First-principles data

Q: What does PBEsol+DMFT give for Al_{Ni} in GdNiP in P63/mmc (1 in 12)?
A: The largest local d moment surviving at long times in the paramagnet is 0.042 Bohr magnetons and the largest instantaneous d-shell moment m_inst is 0.991 Bohr magnetons.

Task: estimate the PBEsol+DMFT result for O_{N} (site 3 of 4) in Ti2W5C3N4 in P3m1 (8.33% O).
Answer: largest local d moment surviving at long times in the paramagnet 0.186 Bohr magnetons and largest instantaneous d-shell moment m_inst 1.528 Bohr magnetons

Task: estimate the PBEsol+DMFT result for V_{Co}⁰ in CoAl3 in P-3m1 (36-atom cell).
Answer: largest local d moment surviving at long times in the paramagnet 0.320 Bohr magnetons and largest instantaneous d-shell moment m_inst 1.384 Bohr magnetons

Q: What does PBEsol+DMFT give for a (100)-oriented surface of NdNi2P2 in I4/mmm (3.9 Å film)?
A: The largest local d moment surviving at long times in the paramagnet is 0.052 Bohr magnetons, the largest instantaneous d-shell moment m_inst is 0.967 Bohr magnetons and the mass enhancement m*/m is 1.127.

Q: What does PBEsol+DMFT give for Ag_{Mn} in MnFe2Al in I4/mmm (1 in 8)?
A: The largest local d moment surviving at long times in the paramagnet is 2.380 Bohr magnetons and the largest instantaneous d-shell moment m_inst is 2.827 Bohr magnetons.

Q: What does PBEsol+DMFT give for the (10-10) surface of LiTiTe2 in P-3m1 (10.1 Å film)?
A: The largest local d moment surviving at long times in the paramagnet is 1.079 Bohr magnetons, the largest instantaneous d-shell moment m_inst is 1.866 Bohr magnetons and the mass enhancement m*/m is 1.763.

Q: What does PBEsol+DMFT give for N_{i}⁰ in Zr2MnPt9 in P4/mmm (24-atom cell)?
A: The largest local d moment surviving at long times in the paramagnet is 4.021 Bohr magnetons and the largest instantaneous d-shell moment m_inst is 4.117 Bohr magnetons.

Q: What does PBEsol+DMFT give for a (001)-oriented surface of TiPtAu in P4/nmm (8.5 Å film)?
A: The largest local d moment surviving at long times in the paramagnet is 0.219 Bohr magnetons, the largest instantaneous d-shell moment m_inst is 1.587 Bohr magnetons and the mass enhancement m*/m is 1.157.